Calculated properties

- vanadium on W's site beside C on S's site in free-standing monolayer 2H-WS2: r2SCAN+rVV10 (remark: such values missed their lab check) (−1/−2) thermodynamic transition level above the valence band edge 2.42 eV, (−1/−2) thermodynamic transition level below the conduction band edge -0.45 eV, defect level ε(-1/-2) with respect to the vacuum level -3.53 eV
- ferroelectric lithium metaniobate, titanium incorporated on the niobium sublattice (Ti_Nb): hybrid DFT (HSE06) (remark: less sure for a partly filled d or f shell; the host's gap is unsure; this method missed its lab check) (+3/+2) thermodynamic transition level above the valence band edge 1.12 eV, (+3/+2) thermodynamic transition level below the conduction band edge 4.11 eV
- wurtzite zinc monoxide (P6₃mc, No. 186), complex of the oxygen vacancy and the zinc vacancy (V_O–V_Zn), in its lowest form at each charge: DD-r2SCAN (remark: not checked against measurements) (+1/0) thermodynamic transition level above the valence band edge 0.96 eV, pressure coefficient of ε(+1/0) − E_V -18 meV/GPa, shift per unit pressure of the (+1/0) trap depth measured from the conduction band edge, E_C − E_T 34 meV/GPa
- a vacancy of Se beside a vacancy of Se across the layer in free-standing monolayer GeSe (puckered): dielectric-dependent range-separated hybrid r2SCAN (remark: the defect holds the carrier little better than the perfect sheet does; the same atoms are lower as another defect; an unsure charge correction; a charge is only barely stable; such values missed their lab check) (−1/−2) thermodynamic transition level above the valence band edge 2.33 eV, (−1/−2) thermodynamic transition level below the conduction band edge 0.32 eV, defect level ε(-1/-2) with respect to the vacuum level -3.18 eV
- β-gallium sesquioxide (C2/m, No. 12), complex of germanium incorporated on the gallium sublattice and an oxygen self-interstitial (Ge_Ga–Oᵢ), in its lowest form at each charge: DD-r2SCAN (remark: the pair may not be bound; its two charges lie on unlike sites or axes; not checked against measurements) (+2/+1) thermodynamic transition level above the valence band edge 1.87 eV, pressure coefficient of ε(+2/+1) − E_V -11 meV/GPa, shift per unit pressure of the (+2/+1) trap depth measured from the conduction band edge, E_C − E_T 56 meV/GPa
- A-type lanthanum sesquioxide, complex of the oxygen vacancy and an interstitial hydrogen atom (V_O–Hᵢ), in its lowest form at each charge: hybrid DFT (HSE06) (remark: the spin is unsure; not checked against measurements) (−2/−3) thermodynamic transition level above the valence band edge 4.99 eV
- interstitial O in amorphous In-Ga-Zn oxide (In:Ga:Zn = 1:3:6), at a site where it rests at charge 0 as a peroxide ion, with O bonded to Ga at 1.92 Å, Zn at 2.23 Å, and O bonded to Ga at 1.92 Å, Ga at 1.94 Å: DFT (r2SCAN) (remark: a learned potential made the glass; not checked against measurements, and a related check on crystals missed; one site in one model) (0/−2) thermodynamic transition level above the valence band edge 0.42 eV
- baddeleyite-type hafnium(IV) oxide, rhenium incorporated on the hafnium sublattice (Re_Hf), net spin 0 μB at charge -3 and 1 μB at charge -4, in a metastable form at charge -3: DD-r2SCAN (remark: one charge is never the lowest (negative U); a lower electronic state was found) (−3/−4) thermodynamic transition level above the valence band edge 4.71 eV, (−3/−4) thermodynamic transition level below the conduction band edge 1.87 eV
- freestanding monolayer h-BN with O₂ at the N site: rev-vdW-DF2 (remark: such values missed their lab check) (+1/0) thermodynamic transition level above the valence band edge -0.27 eV, defect level ε(+1/0) with respect to the vacuum level -6.25 eV, acceptor ionization energy (0/−1) 1.48 eV, defect level ε(0/-1) with respect to the vacuum level -4.49 eV
- zinc-blende cadmium monosulfide, chromium incorporated on the cadmium sublattice (Cr_Cd): r2SCAN with HSE06 band edges (remark: less sure for a partly filled d or f shell; this method missed its lab check) (+2/+1) thermodynamic transition level above the valence band edge 0.41 eV, (+2/+1) thermodynamic transition level below the conduction band edge 1.70 eV, (+1/0) thermodynamic transition level above the valence band edge 1.22 eV, donor ionization energy (+1/0) 0.89 eV; vs experiment: CdS (P63mc): defect level below the conduction band 1.5 eV (for Cr, donor, ionization of Cr2+, approximate), defect level below the conduction band 1.5 eV (for Cr, donor, Cr2+(d4), approximate value), defect level above the valence band 1.47 eV (for Cr, donor (0/+), substitutional on cation site)
- an adatom of Pt on free-standing monolayer 2H-WSe2: rev-vdW-DF2 (remark: such values missed their lab check) (+1/0) thermodynamic transition level above the valence band edge -0.70 eV, donor ionization energy (+1/0) 2.30 eV, defect level ε(+1/0) with respect to the vacuum level -6.01 eV, acceptor ionization energy (0/−1) 1.70 eV, (0/−1) thermodynamic transition level below the conduction band edge -0.10 eV, defect level ε(0/-1) with respect to the vacuum level -3.62 eV
- α-aluminum(III) oxide, copper incorporated on the aluminum sublattice (Cu_Al): DD-RSH-CAM (remark: less sure for a partly filled d or f shell; the carriers may be the host's own; a charge may not be stable; the host's gap may be too wide; this method missed its lab check) (+2/+1) thermodynamic transition level above the valence band edge 1.05 eV, (+2/+1) thermodynamic transition level below the conduction band edge 8.93 eV